Formula; Case; Functional; Remark; Result
single interstitial Hf atom in a-W2N; optimized from starting points in the largest free-volume pockets, avg. over sites; r²SCAN; "this method missed its lab check; a learned potential made the glass; single hops understate the barrier to diffusion"; "lowest barrier for a single hop 2.26 eV; E_sol(TS) of the lowest-barrier hop, ref. bulk Hf 0.83 eV"
single interstitial Cu atom in a-Ti42C17N41; optimized from starting points in the largest free-volume pockets, avg. over sites; r²SCAN; "this method missed its lab check; a learned potential made the glass; single hops understate the barrier to diffusion"; "lowest barrier for a single hop 0.80 eV; E_sol(TS) of the lowest-barrier hop, ref. bulk Cu 1.45 eV"